Simulation summary

Task: estimate the r²SCAN result for AuSc2N (space group Cmcm).
Answer: imaginary dielectric function ε_2 (interband only) at 0.5 eV 42, imaginary dielectric function ε_2 (interband only) at 0.75 eV 24, imaginary dielectric function ε_2 (interband only) at 1 eV 20, imaginary dielectric function ε_2 (interband only) at 1.25 eV 13, imaginary dielectric function ε_2 (interband only) at 1.5 eV 11 and imaginary dielectric function ε_2 (interband only) at 2 eV 9.2